V4W2Zn3C3 [C2/c] by r2SCAN meta-GGA => plasma frequency 2.97 eV, rms Fermi velocity 3.19 ×10⁵ m/s, resistivity times mean free path 19.1 ×10⁻¹⁶ Ω m², lowest plasma frequency 2.34 eV, highest plasma frequency 3.27 eV, resistivity times mean free path along best axis 16.1 ×10⁻¹⁶ Ω m²
ScAu8Al2 [C2/m] by r2SCAN meta-GGA => plasma frequency 4.39 eV, rms Fermi velocity 7.07 ×10⁵ m/s, resistivity times mean free path 19.7 ×10⁻¹⁶ Ω m², lowest plasma frequency 3.76 eV, highest plasma frequency 4.90 eV, resistivity times mean free path along best axis 16.4 ×10⁻¹⁶ Ω m²
La8Co3Rh2 [C2/m] by r2SCAN meta-GGA => plasma frequency 2.41 eV, rms Fermi velocity 3.15 ×10⁵ m/s, resistivity times mean free path 28.6 ×10⁻¹⁶ Ω m², lowest plasma frequency 2.30 eV, highest plasma frequency 2.55 eV, resistivity times mean free path along best axis 26.0 ×10⁻¹⁶ Ω m²
HfNbMo6 [Amm2] by r2SCAN meta-GGA => plasma frequency 6.79 eV, rms Fermi velocity 7.40 ×10⁵ m/s, resistivity times mean free path 8.41 ×10⁻¹⁶ Ω m², lowest plasma frequency 6.46 eV, highest plasma frequency 7.24 eV, resistivity times mean free path along best axis 7.63 ×10⁻¹⁶ Ω m²
La3Ag4In4 [Immm] by r2SCAN meta-GGA => plasma frequency 2.66 eV, rms Fermi velocity 3.21 ×10⁵ m/s, resistivity times mean free path 24.3 ×10⁻¹⁶ Ω m², lowest plasma frequency 2.17 eV, highest plasma frequency 3.17 eV, resistivity times mean free path along best axis 18.0 ×10⁻¹⁶ Ω m²
VCrMnRu [F-43m] by r2SCAN meta-GGA => plasma frequency 1.56 eV, rms Fermi velocity 2.58 ×10⁵ m/s, resistivity times mean free path 58.5 ×10⁻¹⁶ Ω m², spin polarisation of current 12 %
Zr2Pd9Sb [P4/mmm] by r2SCAN meta-GGA => plasma frequency 2.46 eV, rms Fermi velocity 3.47 ×10⁵ m/s, resistivity times mean free path 31.0 ×10⁻¹⁶ Ω m², lowest plasma frequency 1.58 eV, highest plasma frequency 2.79 eV, resistivity times mean free path along best axis 24.3 ×10⁻¹⁶ Ω m²
AgMnSeF2 [P4/mmm] by r2SCAN meta-GGA => plasma frequency 4.29 eV, rms Fermi velocity 7.12 ×10⁵ m/s, resistivity times mean free path 19.7 ×10⁻¹⁶ Ω m², lowest plasma frequency 2.76 eV, highest plasma frequency 4.88 eV, resistivity times mean free path along best axis 15.7 ×10⁻¹⁶ Ω m²
CaNiAs [I41md] by r2SCAN meta-GGA => plasma frequency 3.77 eV, rms Fermi velocity 4.71 ×10⁵ m/s, resistivity times mean free path 16.6 ×10⁻¹⁶ Ω m², lowest plasma frequency 3.77 eV, highest plasma frequency 3.78 eV, resistivity times mean free path along best axis 15.5 ×10⁻¹⁶ Ω m²
6R-calcium disilicide by r2SCAN meta-GGA => plasma frequency 2.64 eV, rms Fermi velocity 6.26 ×10⁵ m/s, resistivity times mean free path 46.0 ×10⁻¹⁶ Ω m², lowest plasma frequency 2.27 eV, highest plasma frequency 2.80 eV, resistivity times mean free path along best axis 38.1 ×10⁻¹⁶ Ω m²
ScMg5 [P4/mmm] by r2SCAN meta-GGA => plasma frequency 5.08 eV, rms Fermi velocity 6.89 ×10⁵ m/s, resistivity times mean free path 14.3 ×10⁻¹⁶ Ω m², lowest plasma frequency 4.66 eV, highest plasma frequency 5.28 eV, resistivity times mean free path along best axis 13.5 ×10⁻¹⁶ Ω m²
Ca13Zn2 [P-1] by r2SCAN meta-GGA => plasma frequency 1.98 eV, rms Fermi velocity 2.57 ×10⁵ m/s, resistivity times mean free path 35.4 ×10⁻¹⁶ Ω m², lowest plasma frequency 1.81 eV, highest plasma frequency 2.23 eV, resistivity times mean free path along best axis 29.0 ×10⁻¹⁶ Ω m²